Formula; Symmetry; Method; Result
tetragonal Fr2CuF6; I4/mmm; r2SCAN + spin-orbit coupling; "anisotropy constant K -0.17 MJ/m³; E_MCA -0.20 meV per magnetic atom; spin magnetization 0.06 T"
Ba3Pd4Bi2As2; P-3m1; r2SCAN+rVV10; density of states at the Fermi level 0.46 per eV per atom
tetragonal CrCoNi2; I-4m2; r2SCAN + spin-orbit coupling; "anisotropy constant K 0.22 MJ/m³; E_MCA 0.030 meV per magnetic atom; spin magnetization 0.16 T"
rhombohedral Sr3MgPd8; R3m; r²SCAN; "average Bader volume of Sr 17.4 Å^3; average Bader volume of Mg 8.1 Å^3; average Bader volume of Pd 21.6 Å^3"
orthorhombic Rb2NaAgSe2; Ibam; r2SCAN+rVV10; "shortest Ag–Se distance 2.81 Å; shortest Na–Se distance 2.88 Å; shortest Rb–Se distance 3.41 Å"
orthorhombic TlH2I; Pmmn; r2SCAN+rVV10 shifted to the HSE06 gap; "refractive index for 589 nm light polarised parallel to the a-axis 2.43; refractive index along the b axis at 589 nm 2.39; n_c(589 nm) 2.20"
tetragonal Zr3As; P4_2/n; r²SCAN; "elastic modulus c11 209 GPa; elastic modulus c12 83.6 GPa; elastic modulus c13 78.9 GPa; elastic modulus c33 213 GPa; elastic modulus c44 59.6 GPa; elastic modulus c66 65.6 GPa"
orthorhombic RhPdPt14; Amm2; r²SCAN; net magnetic moment μ 0.4 Bohr magnetons per atom